First-principles data

When an In atom (with a share of the trapped electrons; neighbours O at 2.09, 2.27, 2.28 and 2.39 Å; nearest metal Zn at 2.77 Å; 1.59 Å from the defect) at an O vacancy (charge 0; the missing O was bonded to 1 In, 1 Ga and 2 Zn; nearest metals In at 1.6 Å, Zn at 1.8 Å, Ga at 2.3 Å, Zn at 2.8 Å and Ga at 3.4 Å) in amorphous InGaZnO4 (cooled at 270 K/ps) is calculated with LAK on r²SCAN geometries (remark: such values missed their lab check, which had only other elements; a learned potential made the glass), the ¹¹⁵In nuclear quadrupole coupling constant (C_Q) is -250 MHz and the quadrupole asymmetry parameter η is 0.75.

When an In atom (bonded to 5 O; to 6 O without the defect; 2.52 Å from the defect) at an O vacancy holding one H (charge +1; as H on metal; the missing O was bonded to 4 In; nearest metals In at 1.9 Å, In at 2.2 Å, In at 2.3 Å, In at 2.5 Å and In at 3.7 Å) in amorphous In2O3 is calculated with HSE06 on r²SCAN geometries (remark: such values missed their lab check, which had only other elements; a learned potential made the glass), the ¹¹⁵In nuclear quadrupole coupling constant (C_Q) is -296 MHz.